Simulation summary

At the DFT (r2SCAN) level, Sb substituting for Sn in SnPtS2Se2 (C2) (1 in 4) shows a lattice parameter a of 8.312 Å, a lattice parameter b of 8.693 Å, a c lattice constant of 5.058 Å, a doped-site bond distance d_avg, averaged over the 6 nearest neighbours of 2.920 Å and a relative change in mean atomic volume of 0.216 %.
According to hybrid DFT (HSE06), a film with its surfaces parallel to the (110) planes of Cl6 Cs2 Fe1 Li1 (thickness ≈ 14 Å, F substituted for the outermost Cl) has a net spin moment of 0.50 μB/atom.
At the DFT-PBEsol level, a tetragonal Cr2 W3(110) slab (P4/mmm) (6.4 Å thick layer) shows a near-Fermi-level density of states (DOS, window half-width ≈ 0.2 eV) of 0.986 states/eV per atom.
According to DFT (LDA), orthorhombic Au1 B1 (Fmmm) has a near-Fermi-level density of states (DOS, window half-width ≈ 0.4 eV) of 0.263 states/eV per atom.
At the DFT (r2SCAN) level, neutral V(As) (site 1 of 4) in monoclinic As2 Be1 (P21/c) (calculated in a cell of 48 atoms) shows an avg. 1NN radial relaxation around the defect (+ outward, − inward) of 0.022 Å and a largest displacement of a host atom of 0.266 Å.
At the hybrid DFT (HSE06) level, a monoclinic As1 Se5 Y6(010) slab (C2/m) (6.0 Å thick layer) (remark: doubtful) shows a near-Fermi-level density of states (DOS, window half-width ≈ 0.2 eV) of 0.409 states/eV per atom.
According to DFT (r2SCAN), a tetragonal ordered InP0.5Sb0.5(110) slab (I-42d) (4.4 Å thick layer) has a computed min. direct gap of 1.918 eV.
At the SevenNet-l3i5 (machine-learned potential) level, neutral V(Hf) (next to 5 Ge, 5 Hf and 5 Ti) in orthorhombic ordered Hf2.5Ti2.5Ge3 (Amm2) (32-atom cell, chemical potentials of the pure elements) shows a defect formation energy of 2.34 eV.
At the DFT-PBEsol level, tetragonal Br5 P1 Rb2 (I4mm) (remark: without LO-TO splitting) shows an ω_max(Γ) of 376 1/cm.
At the PBEsol0 level, Al(Ga) (next to 2 As and 2 Se) in tetragonal Ag1 As2 Ga3 Se2 (P-4m2) (1 in every 12 substituted) shows a computed largest energy gap near the Fermi level of 1.579 eV and a computed electronic gap between occupied and empty levels of 1.579 eV.
According to MS1, Sb(S) (site 1 of 5) in trigonal ordered MoS1.25Se0.75 (P3m1) (doped with 6.67% antimony) (remark: doubtful) has a cell spin magnetic moment of 0.430 Bohr magnetons and a largest local magnetic moment (spin contribution) of 0.071 Bohr magnetons.
According to hybrid DFT (HSE06), Sc3As2Te (P63/mmc) has a near-Fermi-level density of states (DOS, window half-width ≈ 0.4 eV) of 0.241 states/eV per atom.
At the SevenNet-0 (machine-learned potential) level, neutral V(Cu) in trigonal Cl1 Cu1 I1 Na1 (P3m1) (36-atom cell, chemical potentials of the pure elements) shows a defect formation energy of -0.43 eV.
According to DFT-PBEsol, monoclinic Ag1 Au1 K2 S2 (C2/m) (remark: without LO-TO splitting) has an ω_max(Γ) of 336 1/cm.
At the hybrid DFT (HSE06) level, a tetragonal Sc5 Se4 Si1(100) slab (I4/m) (8.6 Å thick layer) (remark: doubtful: it includes the strain energy of another functional's geometry) shows a surface energy of 0.92 J/m^2.
According to PBEsol+D3(BJ), neutral Li(Zn) in rhombohedral Li4 N2 Zn1 (R-3m) (calculated in a cell of 28 atoms) (remark: doubtful) has a cell spin magnetic moment of 0.428 Bohr magnetons and a largest local magnetic moment (spin contribution) of 0.091 Bohr magnetons.